{"formula": "amorphous SiO2 with 4.1 OH per nm²", "case": "etch step (*O)SiF3 + Cl2(g) → *OCl + SiClF3(g) (Cl2 breaking the last Si-O back bond; once the site has reacted with 1 HF), at the Si that starts bonded to F at 1.56, F at 1.57, F at 1.58 and O at 1.59 Å, whose 1.59 Å bond breaks, 1.45 nm² cell", "xc": "HSE06-D3(BJ)//r²SCAN+rVV10 with a ωB97M-V cluster correction", "remark": "not checked against measurements; one patch of a glass that a learned potential made; one site of one small amorphous model; the surface is metastable, as it has a lower form", "adsorption energy E_ads before reaction (negative = exothermic) [eV]": -0.33, "overall reaction energy (isolated reactants to isolated products) [eV]": 1.55, "adsorbed product complex energy with respect to the isolated reactants [eV]": 1.15, "desorption energy of the gas-phase product [eV]": 0.40}
{"formula": "Si(100)-(2×1) with 0.5 ML OH and 0.5 ML H, one of each per dimer, every OH on the same side of the dimer row", "case": "reaction O-H* + Sn(NMe2)4 → O-Sn(NMe2)3* + HNMe2 (first ligand exchange), 1.18 nm² cell", "xc": "RPBE//r²SCAN+rVV10", "remark": "not checked against measurements", "E_ads before reaction (negative = bound) [eV]": 0.24, "reaction energy ΔE, separated reactants → separated products [eV]": -0.52, "product-complex energy relative to the separated reactants (products adsorbed, not yet desorbed) [eV]": 0.09, "desorption energy of the gaseous product [eV]": -0.61}
{"formula": "Cl/Ge(111)", "case": "reaction BH3(g) + Cl* → BH2* + HCl(g) (exchange with a surface group; the two bonds swap partners) at a surface Ge atom, 1.25 nm² cell", "xc": "rev-vdW-DF2//r²SCAN+rVV10", "remark": "not checked against measurements", "E_ads before reaction (negative = bound) [eV]": -0.22, "reaction energy ΔE, separated reactants → separated products [eV]": 0.17, "product-complex energy relative to the separated reactants (products adsorbed, not yet desorbed) [eV]": 0.03, "desorption energy of the gaseous product [eV]": 0.14}
{"formula": "NH2/NH-terminated β-Si3N4(0001) (6.0 and 6.0 nm⁻², respectively)", "case": "reaction N-H* + Al(OMe)3 → N-Al(OMe)2* + MeOH (first ligand exchange), 1.50 nm² cell", "xc": "HSE06-D3(BJ)//r²SCAN+rVV10 with a ωB97M-V cluster correction", "remark": "not checked against measurements", "adsorption energy E_ads of the reactant (negative = exothermic) [eV]": -2.10, "overall reaction energy ΔE (isolated reactants → isolated products) [eV]": -0.84, "reaction energy ΔE from non-interacting reactants to adsorbed products, desorption not included [eV]": -1.28, "desorption energy of the gas-phase product [eV]": 0.44}
{"formula": "hydroxylated (0001) surface of α-Al2O3 with a bridging OH density of 15.3 nm⁻²", "case": "reaction W(CO)6 → W(CO)5* + CO (neutral ligand's displacement), 1.37 nm² cell", "xc": "r²SCAN+rVV10", "remark": "not checked against measurements", "E_ads before reaction (negative = bound) [eV]": -0.45, "reaction energy ΔE, separated reactants → separated products [eV]": 0.59, "reaction energy at the most stable site found, from separated reactants to separated products [eV]": 0.35, "product-complex energy relative to the separated reactants (products adsorbed, not yet desorbed) [eV]": 0.39, "desorption energy of the gaseous product [eV]": 0.20}